DFT results

formula, system, method, remark, gain of s electrons in the atom's sphere (relative to the same atom without the defect)
a-InGaZnO4 at a low density of 5.24 g/cm³, "Ga atom (with a share of the trapped electrons; neighbours O at 1.84, 1.91 and 1.91 Å; nearest metal In at 2.67 Å; 1.42 Å from the defect) at an O vacancy (charge 0; the missing O was bonded to 1 In, 1 Ga and 1 Zn; nearest metals In at 1.4 Å, Ga at 1.4 Å, Zn at 2.6 Å, Zn at 3.4 Å and Zn at 3.5 Å)", r2SCAN, a learned potential made the glass, 0.07